monoclinic Ga5P4Sb (space group No. 8) / r2SCAN+D4+SOC / calculated E_gap: 1.07 eV
rhombohedral lithium indium tin oxide LiInSn2O6 (space group No. 146) / PBEsol (remark: without LO-TO splitting) / highest Γ-point phonon frequency: 670 1/cm
Fr2CuAgTiS4 (space group C222) / TM / V/N: 26.3 Å^3/atom
ε-In2S3, under biaxial strain of +0.5% in the (10-10) plane / HSE06 / calculated E_gap: 1.40 eV; vs measured: unstrained In2S3 (β, I41/amd): band gap 2.0 eV
tetragonal Ca-Au-Ag compound CaAu2Ag2 (space group No. 139) / MS-B86bl / V/N: 21.4 Å^3/atom
rhombohedral HgMg4Se2Te3 (space group No. 160) / mBEEF / calculated minimum direct band gap: 1.127 eV
rhombohedral Al2In3PSb4 (space group No. 160), under biaxial strain of +2% in the (0001) plane / PBE0 / calculated E_gap: 0.79 eV
monoclinic scandium titanium oxide Sc2Ti2O7 (space group No. 12) / r2SCAN / static dielectric constant ε0: 15.1